| Crystal | System | Functional | Remark | QCC C_Q for In-115 [MHz] | Quadrupolar asymmetry parameter η_Q |
|---|---|---|---|---|---|
| amorphous-phase InGaZnO4 | In atom (with a share of the trapped electrons; neighbours O at 2.19 and 2.36 Å; nearest metal Zn at 3.13 Å; 3.46 Å from the defect) at interstitial H (charge -1; as a hydroxyl; nearest metals Zn at 2.4 Å, Ga at 2.7 Å, In at 2.8 Å, In at 2.9 Å and Zn at 3.3 Å) | HSE06 on r2SCAN geometries | such values missed their lab check, which had only other elements; a learned potential made the glass; metals trap two of the electrons, and in HSE06 such forms are almost never as stable as charge +1; includes a lasting rearrangement of the glass | -323 | 0.68 |